Simulation summary

When WTl6O12 (R-3) is calculated with DFT-HSE06, the volume is 13.5 Å³ per atom.

We ran DFT-HSE06 on Pb3Zn2S3Se2 (R-3m) and found that its volume is 23.2 Å³ per atom.

When stannite ZnCu2SiTe4 (I-42m) (ε_[110] = -0.75%, uniaxial) is calculated with DFT-HSE06, the volume is 26.8 Å³ per atom.

We ran DFT (LDA) on A15 Mo3Ge and found that its volume is 14.4 Å³ per atom.